Calculated properties

Within PBE, Au4 Cu1 [#12] is found to have a formation energy of -0.02 eV per atom.
Within PBE, Mn2SbBi [P-6m2] is found to have a formation energy of 0.08 eV per atom.
C2 Ta1 Zr1 [#123] was studied in PET-MAD-S 1.6 (machine-learned potential), where its formation energy equals -0.88 eV per atom.
InTe [P63/mmc] was studied in PBE+D3(BJ), where its formation energy equals -0.26 eV per atom. Experimentally, InTe (I4/mcm) has a formation enthalpy of -17.2 kcal/mol (298 K).
Hf1 Se4 W1 [#8] was studied in r²SCAN+rVV10 (remark: doubtful: it includes the strain energy of another functional's geometry), where its formation energy equals -0.87 eV per atom.
Ni1 Te2 Zn1 [#164] was studied in PET-OMat-S (machine-learned potential), where its formation energy equals -0.10 eV per atom.
Within RPBE, CsScMo2O8 [P-3m1] is found to have a formation energy of -2.43 eV per atom.
Bi1 Mn1 O6 Ru2 [#146] was studied in PBEsol, where its formation energy equals -1.02 eV per atom.
Sn2Si2Ge3C [R3m] was studied in PBE, where its formation energy equals 0.28 eV per atom.
An atomically thin sheet of Te5 Zr1 [#63] (1 layer) was studied in PET-OMat-S+D3(BJ) (machine-learned potential), where its formation energy equals -0.38 eV per atom.
Al5 As4 Ga1 Sb2 [#1] was studied in PBE, where its formation energy equals -0.35 eV per atom.
Within LDA, Ga1 O3 Sc1 [#148] (remark: doubtful: it includes the strain energy of another functional's geometry) is found to have a formation energy of -2.97 eV per atom.